DFT results

When Hf2WSe4Te2 (space group P3m1) is calculated with HSE, the calculated band gap is 0.00 eV. We ran HSE on Ga2NSb (space group Pmc2_1) (-2.4% uniaxial strain along [100]) and found that its calculated band gap is 0.00 eV. Measurements on unstrained LiZnAs (F-43m) find a band gap of 1.5 eV (direct). When half-Heusler LiZnAs (+1% uniaxial strain along [110]) is calculated with TASK, the calculated band gap is 1.87 eV. When AuCuF6 (space group R-3) is calculated with HSE, the calculated band gap is 0.42 eV. When Lu2Co2Al (space group Immm) is calculated with optB88-vdW, the calculated band gap is 0.00 eV. When K2SrSnS4 (space group I-42m) (-4.5% biaxial strain in the (001) plane) is calculated with HSE, the calculated band gap is 3.44 eV. When TiAgAl2 (space group Fm-3m) is calculated with HSE, the calculated band gap is 0.00 eV. When NaLi3Sr2O4 (space group Cm) is calculated with HSE, the calculated band gap is 5.10 eV. When Cs2MoOF5 (space group I4mm) is calculated with r²SCAN+D3(BJ)-ATM, the calculated band gap is 1.69 eV. When Cu3AgCl4 (space group I-42m) (-0.8% biaxial strain in the (001) plane) is calculated with evGW@r²SCAN, the calculated band gap is 2.19 eV. We ran DD-r²SCANH on ZnSiN2 (space group R-3m) (+1% uniaxial strain along [0001]) and found that its calculated band gap is 3.99 eV. In experiments on S (native sulfur, Fddd), the band gap is 2.6 eV (approximate). We ran HSE06+D3(BJ) on S (space group C222_1) and found that its calculated band gap is 2.78 eV. When In3SbSe2 (space group I4/mmm) is calculated with r²SCAN-L, the calculated band gap is 0.00 eV. Experiment gives unstrained BeSe (adamantine, F-43m) a band gap of 4.3 eV (300 K). When BeSe (space group P42/mnm) (-1% uniaxial strain along [001]) is calculated with PBEsol0, the calculated band gap is 4.25 eV. We ran WC on Sr2TlTaO6 (space group C2/m) and found that its calculated band gap is 2.17 eV. When Ba2TiMnSe6 (space group P-3m1) is calculated with SCAN (remark: not the ground state), the calculated band gap is 0.00 eV. When Sr2Mg4Bi3Sb (space group Amm2) is calculated with HSE, the calculated band gap is 0.52 eV. When Al3BN2P2 (space group P-4m2) (at 12 GPa) is calculated with r²SCAN, the calculated band gap is 0.52 eV. When LaPdZn2Al (space group Imm2) is calculated with GGA-PBEsol, the calculated band gap is 0.00 eV. When SbN9 (space group R-3) (at 6 GPa) is calculated with r²SCAN+rVV10, the calculated band gap is 2.42 eV. When SnWS4 (space group Cm) is calculated with SCAN+rVV10, the calculated band gap is 0.00 eV. When dehydroxylated pyrophyllite (Al2Si4O11) (space group P-1) is calculated with HSE06+D3(BJ), the calculated band gap is 6.18 eV. When RbTlBa2Br6 (space group R3) is calculated with LAK, the calculated band gap is 4.62 eV. We ran SCAN on Si5GeSn4 (space group I-4m2) (at 2 GPa) and found that its calculated band gap is 0.46 eV.